According to PBEsol, Pt2CuAs in #225 has a density of states within about 0.2 eV of the Fermi energy of 0.652 states/eV per atom, a ⟨v_F⟩ of 4.986 10⁵ m/s, a direction-averaged Drude plasma frequency of 6.319 eV and an orientation-averaged ρλ product of 7.805 10⁻¹⁶ Ω m².

At the HSE06 level, MgHfRh4Zn2 in #123 shows a density of states within about 0.2 eV of the Fermi energy of 0.278 states/eV per atom.

According to HSE06, Sc2AgIn in Fm-3m has a density of states within about 0.2 eV of the Fermi energy of 0.504 states/eV per atom and a ⟨v_F⟩ of 4.024 10⁵ m/s.

According to HSE06, BaLaRu2Ge2 in #99 has a density of states within about 0.2 eV of the Fermi energy of 0.523 states/eV per atom, a G_VRH of 30.27 GPa, an aggregate Young's modulus Y (VRH) of 72.56 GPa, an elastic constant C11 of 152.3 GPa, an elastic constant C12 of 49.02 GPa and an elastic constant C13 of 17.59 GPa.

At the r2SCAN level, ZrNiP in #187 shows a density of states within about 0.2 eV of the Fermi energy of 0.566 states/eV per atom, a ⟨v_F⟩ of 4.033 10⁵ m/s, a direction-averaged Drude plasma frequency of 4.414 eV, an unscreened plasma energy in the basal plane of 4.392 eV, a c-axis unscreened plasma energy of 4.457 eV and an orientation-averaged ρλ product of 11.46 10⁻¹⁶ Ω m².

At the WC level, ScPdCu in #107 shows a density of states within about 0.2 eV of the Fermi energy of 0.616 states/eV per atom and a ⟨v_F⟩ of 3.998 10⁵ m/s.

According to r2SCAN, IrLiIn2 in Fm-3m has a density of states within about 0.2 eV of the Fermi energy of 0.348 states/eV per atom, a ⟨v_F⟩ of 9.409 10⁵ m/s, a direction-averaged Drude plasma frequency of 7.071 eV and an orientation-averaged ρλ product of 9.724 10⁻¹⁶ Ω m².

According to PBEsol, Ba2Ni3Ga in #25 has a density of states within about 0.2 eV of the Fermi energy of 0.860 states/eV per atom, a G_VRH of 20.72 GPa, an aggregate Young's modulus Y (VRH) of 55.48 GPa, a Hill-averaged Poisson ratio of 0.339, a polycrystalline P-wave velocity of 3.637 km s⁻¹ and an aggregate shear-wave velocity V_S of 1.796 km s⁻¹.